Computed values

r²SCAN+rVV10 predicts that the short-circuited IrO2(100)/Pca2_1-Hf0.5Zr0.5O2(001)/IrO2(100) heterostructure with each electrode terminated by its O plane (8 cation planes thick, ordered alloy, rutile IrO2 strained to fit the film, abrupt single-domain model, polarization counted from cubic fluorite) (remark: not checked against measurements; the film became distorted at an interface) has an internal electric field along the film normal (positive along the polarization) of -9.9 MV/cm.
PBEsol on r²SCAN+rVV10 geometries gives a short-circuited Ir(001)/Hf0.5Zr0.5O2(001)/Ir(001) capacitor with the film in the ferroelectric Pca2_1 phase (8 cation planes thick, ordered alloy, fcc Ir strained to fit the film, abrupt single-domain model, polarization counted from cubic fluorite) (remark: not checked against measurements; the electrode is strained by up to 7.4%; an electrode reconstructed) an internal electric field along the film normal (positive along the polarization) of 2.5 MV/cm.
LDA on r²SCAN+rVV10 geometries gives a short-circuited metal-ferroelectric-metal capacitor with (001)-oriented Pca21 ZrO2 and NiAl(110) electrodes (8 cation planes thick, CsCl-type NiAl strained to fit the film, abrupt single-domain model, polarization counted from cubic fluorite) (remark: not checked against measurements; the electrode is strained by up to 7.8%; an electrode reconstructed) an internal electric field along the film normal (positive along the polarization) of -1.9 MV/cm.
PBEsol on r²SCAN+rVV10 geometries predicts that a Pca21 Hf0.5Zr0.5O2(001) capacitor with SrO-terminated SrVO3(001) electrodes under short-circuit boundary conditions (8 cation planes thick, ordered alloy, cubic perovskite SrVO3 strained to fit the film, abrupt single-domain model, polarization counted from cubic fluorite) (remark: not checked against measurements; the electrode is strained by up to 6.8%; sensitive to spin) has an internal electric field along the film normal (positive along the polarization) of 2.0 MV/cm.
PBEsol on r²SCAN+rVV10 geometries predicts that a wurtzite AlN(0001) film sandwiched between two Ir(110) electrodes under short-circuit boundary conditions (8 cation planes thick, fcc Ir strained to fit the film, abrupt single-domain model) (remark: not checked against measurements) has an internal electric field along the film normal (positive along the polarization) of -2.7 MV/cm.
TASK on r²SCAN+rVV10 geometries predicts that a wurtzite-phase AlN(0001) capacitor with NbO2-terminated SrNbO3(001) top and bottom electrodes shorted together (8 cation planes thick, cubic perovskite SrNbO3 strained to fit the film, abrupt single-domain model) (remark: not checked against measurements; the electrode is strained by up to 5.7%; an electrode reconstructed) has an internal electric field along the film normal (positive along the polarization) of -2.7 MV/cm.
PBEsol on r²SCAN+rVV10 geometries predicts that a shorted capacitor of polar (Pca21) ZrO2 (001) between RuAl(110) electrodes (8 cation planes thick, CsCl-type RuAl strained to fit the film, abrupt single-domain model, polarization counted from cubic fluorite) (remark: not checked against measurements) has an internal electric field along the film normal (positive along the polarization) of 1.0 MV/cm.
LDA on r²SCAN+rVV10 geometries predicts that a shorted capacitor of polar (Pca21) HfO2 (001) between IrAl(110) electrodes (8 cation planes thick, CsCl-type IrAl strained to fit the film, abrupt single-domain model, polarization counted from cubic fluorite) (remark: not checked against measurements; sensitive to the k-mesh) has an internal electric field along the film normal (positive along the polarization) of 0.0 MV/cm.
r²SCAN+rVV10 predicts that the short-circuited Zr/wz-Al0.75Sc0.25N/Zr heterostructure with all layers (0001)-oriented (8 cation planes thick, ordered alloy with zigzag chains of the rarer cation, hcp Zr strained to fit the film, single domain) (remark: not checked against measurements; an interface reacted) has an internal electric field along the film normal (positive along the polarization) of 5.4 MV/cm.
RPBE on r²SCAN+rVV10 geometries gives an MFM capacitor at V = 0 (film: Pca21 Hf0.5Zr0.5O2 (111), both electrodes: Ru (0001)) (6 cation planes thick, ordered alloy, hcp Ru strained to fit the film, abrupt single-domain model, polarization counted from cubic fluorite, with 1/2 O removed and 1/2 F added for each outermost cation at its top interface, polarized away from the top interface) (remark: not checked against measurements) an internal electric field along the film normal (positive along the polarization) of 2.8 MV/cm.
RPBE on r²SCAN+rVV10 geometries gives a shorted capacitor of wurtzite Al0.67Sc0.33N (0001) between Zr(0001) electrodes (8 cation planes thick, ordered alloy with zigzag chains of the rarer cation, hcp Zr strained to fit the film, single domain) (remark: not checked against measurements; an interface reacted; a band edge may be pinned at the Fermi level) an internal electric field along the film normal (positive along the polarization) of 0.3 MV/cm.
r²SCAN+rVV10 gives a shorted thin-film capacitor of wurtzite-structured AlN(0001) with N-terminated HfN(111) as top and bottom electrodes (8 cation planes thick, rock-salt HfN strained to fit the film, abrupt single-domain model) (remark: not checked against measurements) an internal electric field along the film normal (positive along the polarization) of 9.4 MV/cm.
TASK on r²SCAN+rVV10 geometries predicts that a wurtzite-phase AlN(0001) capacitor with RuO2-terminated SrRuO3(001) top and bottom electrodes shorted together (8 cation planes thick, cubic perovskite SrRuO3 strained to fit the film, single domain) (remark: not checked against measurements; an electrode reconstructed; an interface reacted; sensitive to spin) has an internal electric field along the film normal (positive along the polarization) of -5.3 MV/cm.
LDA on r²SCAN+rVV10 geometries predicts that a shorted capacitor of polar (Pca21) ZrO2 (001) between Si-ended NiSi2(001) electrodes (8 cation planes thick, fluorite-type NiSi2 strained to fit the film, abrupt single-domain model, polarization counted from cubic fluorite) (remark: not checked against measurements; the electrode is strained by up to 5.8%; an electrode reconstructed) has an internal electric field along the film normal (positive along the polarization) of -0.2 MV/cm.
TASK on r²SCAN+rVV10 geometries predicts that a shorted PbTiO3 FeCAP (P4mm phase, (001) orientation) with RuO2-terminated SrRuO3(001) on both sides (17 cation planes thick, ending in PbO, at -2% biaxial strain, cubic perovskite SrRuO3 strained to fit the film, abrupt single-domain model) (remark: not checked against measurements; sensitive to spin; carriers spilled into the film in r2SCAN+rVV10, so barriers and fields reflect a pinned band edge, not the interface) has an internal electric field along the film normal (positive along the polarization) of -6.2 MV/cm.
PBEsol on r²SCAN+rVV10 geometries gives wurtzite Ga0.67Sc0.33N(0001) sandwiched between short-circuited Mo-terminated MoN(0001) electrodes (8 cation planes thick, ordered alloy with zigzag chains of the rarer cation, NiAs-type MoN strained to fit the film, single domain) (remark: not checked against measurements; an interface reacted) an internal electric field along the film normal (positive along the polarization) of 0.0 MV/cm.
LDA on r²SCAN+rVV10 geometries gives a short-circuited Pd(111)/Hf0.5Zr0.5O2(111)/Pd(111) capacitor with the film in the ferroelectric Pca2_1 phase (6 cation planes thick, ordered alloy, fcc Pd strained to fit the film, abrupt single-domain model, polarization counted from cubic fluorite) (remark: not checked against measurements) an internal electric field along the film normal (positive along the polarization) of -1.1 MV/cm.
r²SCAN+rVV10 predicts that a shorted capacitor of wurtzite Zn0.67Mg0.33O (0001) between N-ended TiN(111) electrodes (8 cation planes thick, ordered alloy with zigzag chains of the rarer cation, rock-salt TiN strained to fit the film, abrupt single-domain model) (remark: not checked against measurements; the electrode is strained by up to 6.1%; an electrode reconstructed; a band edge is near the Fermi level in r2SCAN+rVV10, so carriers may spill into the film) has an internal electric field along the film normal (positive along the polarization) of 4.6 MV/cm.
TASK on r²SCAN+rVV10 geometries gives an MFM capacitor at V = 0 (film: Pca21 HfO2 (001), both electrodes: Hf (0001)) (8 cation planes thick, hcp Hf strained to fit the film, abrupt single-domain model, polarization counted from cubic fluorite) (remark: not checked against measurements; the electrode is strained by up to 5.6%) an internal electric field along the film normal (positive along the polarization) of 2.6 MV/cm.
TASK on r²SCAN+rVV10 geometries gives a shorted capacitor of wurtzite AlN (0001) between TiN(110) electrodes (8 cation planes thick, rock-salt TiN strained to fit the film, abrupt single-domain model) (remark: not checked against measurements; the electrode is strained by up to 6.0%) an internal electric field along the film normal (positive along the polarization) of -9.0 MV/cm.
PBEsol on r²SCAN+rVV10 geometries gives a shorted thin-film capacitor of wurtzite-structured AlN(0001) with Co-terminated CoSi2(001) as top and bottom electrodes (8 cation planes thick, fluorite-type CoSi2 strained to fit the film, abrupt single-domain model) (remark: not checked against measurements; an electrode reconstructed) an internal electric field along the film normal (positive along the polarization) of -7.3 MV/cm.
r²SCAN+rVV10 predicts that a shorted capacitor of wurtzite Al0.67Sc0.33N (0001) between N-ended HfN(111) electrodes (8 cation planes thick, ordered alloy with zigzag chains of the rarer cation, rock-salt HfN strained to fit the film, abrupt single-domain model) (remark: not checked against measurements; an electrode reconstructed) has an internal electric field along the film normal (positive along the polarization) of -4.8 MV/cm.
r²SCAN+rVV10 predicts that a polar tetragonal (P4mm) BaTiO3(001) slab between the (001) faces of two short-circuited rhodium electrodes (16 cation planes thick, ending in TiO2 below and BaO above, fcc Rh strained to fit the film, abrupt single-domain model, polarized toward the top interface) (remark: not checked against measurements) has an internal electric field along the film normal (positive along the polarization) of 1.2 MV/cm.
r²SCAN+rVV10 gives a shorted capacitor of tetragonal (P4mm) BaTiO3 (001) between V(001) electrodes (16 cation planes thick, ending in TiO2 below and BaO above, bcc V strained to fit the film, abrupt single-domain model, polarized away from the top interface, reached by spontaneous reversal from the opposite polarity) (remark: not checked against measurements; the electrode is strained by up to 5.9%; carriers spilled into the film in r2SCAN+rVV10, so barriers and fields reflect a pinned band edge, not the interface) an internal electric field along the film normal (positive along the polarization) of 1.3 MV/cm.
r²SCAN+rVV10 predicts that the short-circuited TaN(111)/Pca2_1-Hf0.5Zr0.5O2(001)/TaN(111) heterostructure with each electrode terminated by its Ta plane (8 cation planes thick, ordered alloy, rock-salt TaN strained to fit the film, abrupt single-domain model, polarization counted from cubic fluorite) (remark: not checked against measurements; an electrode reconstructed) has an internal electric field along the film normal (positive along the polarization) of 3.7 MV/cm.
r²SCAN+rVV10 gives a Pca21 HfO2(001) capacitor with NiO2-terminated LaNiO3(001) electrodes under short-circuit boundary conditions (8 cation planes thick, cubic perovskite LaNiO3 strained to fit the film, abrupt single-domain model, polarization counted from cubic fluorite) (remark: not checked against measurements; the electrode is strained by up to 6.6%; an electrode reconstructed; a band edge is near the Fermi level in r2SCAN+rVV10, so carriers may spill into the film) an internal electric field along the film normal (positive along the polarization) of -2.1 MV/cm.
PBEsol on r²SCAN+rVV10 geometries gives an MFM capacitor at V = 0 (film: Pca21 Hf0.5Zr0.5O2 (001), both electrodes: Mo (110)) (8 cation planes thick, ordered alloy, bcc Mo strained to fit the film, abrupt single-domain model, polarization counted from cubic fluorite, with 1/2 N added for each outermost cation at its top interface, polarized away from the top interface) (remark: not checked against measurements) an internal electric field along the film normal (positive along the polarization) of 0.1 MV/cm.
PBEsol on r²SCAN+rVV10 geometries predicts that a shorted capacitor of polar (Pca21) HfO2 (111) between Pt(111) electrodes (6 cation planes thick, fcc Pt strained to fit the film, abrupt single-domain model, polarization counted from cubic fluorite) (remark: not checked against measurements; an electrode reconstructed) has an internal electric field along the film normal (positive along the polarization) of 0.7 MV/cm.
LDA on r²SCAN+rVV10 geometries gives the short-circuited TiN(111)/Pca2_1-Hf0.5Zr0.5O2(001)/TiN(111) heterostructure with each electrode terminated by its Ti plane (8 cation planes thick, ordered alloy, rock-salt TiN strained to fit the film, abrupt single-domain model, polarization counted from cubic fluorite, with 1 O removed for each outermost cation at its top interface, polarized away from the top interface) (remark: not checked against measurements; the film became distorted at an interface) an internal electric field along the film normal (positive along the polarization) of -2.5 MV/cm.
r²SCAN+rVV10 predicts that a wurtzite AlN(0001) capacitor with shorted MoSi2(110) electrodes (8 cation planes thick, tetragonal MoSi2 strained to fit the film, abrupt single-domain model) (remark: not checked against measurements; an electrode reconstructed) has an internal electric field along the film normal (positive along the polarization) of -0.4 MV/cm.
RPBE on r²SCAN+rVV10 geometries gives a wurtzite Al0.67Sc0.33N(0001) film sandwiched between two Al(111) electrodes under short-circuit boundary conditions (8 cation planes thick, ordered alloy with zigzag chains of the rarer cation, fcc Al strained to fit the film, abrupt single-domain model, with 2/3 N added for each outermost cation at its top interface, polarized toward the top interface) (remark: not checked against measurements; an electrode reconstructed) an internal electric field along the film normal (positive along the polarization) of 0.1 MV/cm.
PBEsol on r²SCAN+rVV10 geometries predicts that the short-circuited Co/wz-GaN/Co heterostructure with all layers (0001)-oriented (8 cation planes thick, hcp Co strained to fit the film, abrupt single-domain model) (remark: not checked against measurements; an electrode reconstructed) has an internal electric field along the film normal (positive along the polarization) of 2.4 MV/cm.